Compound & Symmetry & System & Method & Remark & Result \\
\hline
Al2In2N3As & #8 & - & HISS+SOC & doubtful & computed band gap 0.4 eV \\
scandium zinc silicide Sc4Zn3Si & #166 & - & r²SCAN & - & phonon-limited resistivity at 300 K 36 μΩ cm \\
barium beryllium nitride Ba2BeN2 & #139 & -1.5% axial strain in the [100] direction & r²SCAN & doubtful & static dielectric constant 33 \\
SrCaO2 & R-3m & - & vdW-DF-C09 & - & mean electron effective mass 0.51 m_e \\
Zr2MoAu intermetallic & #225 & - & MS-B86bl & - & formation energy -0.3 eV/atom \\
silver zinc gallium sulfide AgZn2GaS4 & #121 & - & mTASK & - & computed smallest direct gap 3.155 eV \\
gamma′-GaNi3 & - & - & r²SCAN+rVV10 & - & density of states within about 0.2 eV of the Fermi level 0.598 states/eV per atom; mean Fermi velocity 3.037 10⁵ m/s; spin polarisation near the Fermi level -62.21 %; largest spin moment on one atom 0.345 μB \\
MoGeO2 & #12 & - & LDA+SOC & doubtful & density of states within about 0.4 eV of the Fermi level 0.410 states/eV per atom \\